PET-OMat-S (machine-learned potential) predicts that A15 IrMo$_3$ (under uniaxial strain of -2% in the [111] direction) has a frequency of the lowest Γ-point optical mode (negative values denote imaginary frequencies) of 17.80 1/cm.
PET-OMat-S (machine-learned potential) gives RhCo$_2$Y$_2$Ge [C2/m] a bulk elastic modulus of 121 GPa.
PET-MAD-S 1.6 (machine-learned potential) gives CaAsPN4 [Cc] a formation enthalpy of -0.6 eV/atom.
r2SCAN gives RhMo [P-6m2] a frequency of the lowest Γ-point optical mode (negative values denote imaginary frequencies) of 153.8 1/cm, an ab-plane electron-phonon resistivity at room temperature of 12.56 micro-ohm cm, a phonon-induced electrical resistivity in the c direction at room temperature of 17.27 micro-ohm cm, an electron-phonon interaction constant lambda of 0.617 and a mean free path l$_e$ of conduction electrons at room temperature of 4.928 nm.